DFT results

r2SCAN run on Ti4SiAs3 (P-6m2) finished: volume = 17.2 Å³/atom
Boltzmann equation in PET-OMat, on a structure that the potential relaxed and DFT didn't run on LiFe4InO8 (F-43m), temperature: 300, grain: 50 finished: share of the lattice thermal conductivity that is tunnelling between modes at 300 K by the Boltzmann equation in a learned potential = 4.83 %, share of the heat-carrying phonons' scattering that is by four-phonon collisions at 300 K by the Boltzmann equation in a learned potential = 3.5 %, free path beyond which half of the heat is carried at 300 K by the Boltzmann equation in a learned potential = 81.8 nm, lattice thermal conductivity along a at 300 K by the Boltzmann equation in a learned potential = 11.08 W/(m K), lattice thermal conductivity along b at 300 K by the Boltzmann equation in a learned potential = 11.08 W/(m K), lattice thermal conductivity along c at 300 K by the Boltzmann equation in a learned potential = 11.08 W/(m K)